First-principles data

Compound, Space group, Theory, Electron effective mass [m_e]
Ca2Zn2Sb3, "C2/m, No. 12", r²SCAN+rVV10, 0.30
Mn2GaCr3S8, "R-3m, No. 166", r²SCAN, 0.59
Ca2ThH8, Immm, r²SCAN, 0.79
CaAsO2Cl, "P2_1/m, No. 11", r²SCAN, 0.89